Within RPBE, lattice diffusion of Re in Ir (remark: the same calculation in r2SCAN missed its lab check; not relaxed in its magnetic state) is found to have a Re_Ir–V_Ir pair migration barrier of 3.25 eV.